Computed values

Task: estimate the GGA-PBEsol result for a (0 0 1) slab of beta-SnF₂ in P2₁2₁2₁ (d_slab = 12.3 Å).
Answer: surface energy per unit area 0.12 J m-2

Q: What does PET-OMAD-S (machine-learned potential) give for a (1 0 0) slab of WGeSi in C2/m (d_slab = 16.0 Å)?
A: The surface energy per unit area is 1.98 J m-2.

Task: estimate the revPBE result for a (001)-oriented film of VO₂ (thickness: approx. 7 Å).
Answer: density of states N(E) averaged over approximately E_F ± 0.2 eV 0.441 states/eV per atom, spin polarisation in the vicinity of the Fermi level 97.31 % and maximum local spin moment 1.013 μ_B

Task: estimate the RPBE result for the (100) surface of ZrO2 in P42/nmc (3.6 Å film).
Answer: ionization potential (IP) 5.76 eV

Task: estimate the GGA-PBE result for the point defect N_C in B3 TiC (substituted fraction x = 1/16).
Answer: computed largest energy gap near the Fermi level 0.327 eV and computed energy gap between occupied and unoccupied states 0.000 eV

Task: estimate the GGA-PBE result for the point defect v_V⁰ in V₂MnK₂O₇ in P-42₁m (supercell of 24 atoms).
Answer: total magnetic moment per cell 9 μ_B and maximum local spin moment 4.254 μ_B

Task: estimate the GGA-PBEsol result for Hf substituting for Ti in ZrTiN2 in P4/mmm (1 in 8).
Answer: density of states N(E) averaged over approximately E_F ± 0.4 eV 0.380 states/eV per atom

When BaS (cubic, Fm-3m) is measured, the ionisation energy is 4.9 eV (298 K, photoelectric threshold).
Q: What does r²SCAN give for a (11-20) slab of BaS in P6₃/mmc (d_slab = 10.9 Å)?
A: The ionization potential (IP) is 4.12 eV.